Simulation summary

Cd2CsBr5 [P21/m, monoclinic] by r2SCAN, of the electrons alone, at long wavelengths -> birefringence δ 0.042, n 1.903
NaSbS2 [C2/m, monoclinic] by r2SCAN, of the electrons alone, at long wavelengths -> birefringence δ 3.450, n 4.125
Cs2P3 [Fmmm, orthorhombic] by HSEsol, of the electrons alone, at long wavelengths -> birefringence δ 0.218, n 2.120
brannerite-type V2CuO6 [C2/m, monoclinic] by HSE06, on the structure from r2SCAN+U, of the electrons alone, at long wavelengths -> birefringence δ 0.191, n 2.272
RaTi5O11 [P21/c] by r2SCANh, of the electrons alone, at long wavelengths -> birefringence δ 0.065, n 2.253
Tl3F5 [Pnma, orthorhombic] by r2SCAN0, of the electrons alone, at long wavelengths -> birefringence δ 0.030, n 1.781
Ti2CaBaO6 [I4mm, tetragonal] by r2SCANh, of the electrons alone, at long wavelengths -> birefringence δ 0.107, n 2.199
Al5Sb3Te3 [Cm, monoclinic] by r2SCAN, of the electrons alone, at long wavelengths -> birefringence δ 0.036, n 2.969
ZrY2O5 [P21/c, monoclinic] by r2SCAN, of the electrons alone, at long wavelengths -> birefringence δ 0.085, n 2.051
Cs2HgSiTe4 [I-42m] by r2SCANh, of the electrons alone, at long wavelengths -> birefringence δ 0.424, n 2.377
SnGe3O8 [Immm, orthorhombic] by r2SCANh, of the electrons alone, at long wavelengths -> birefringence δ 0.088, n 1.972
Ca3Pb2O7 [Cmc21] by r2SCANh, of the electrons alone, at long wavelengths -> birefringence δ 0.061, n 2.103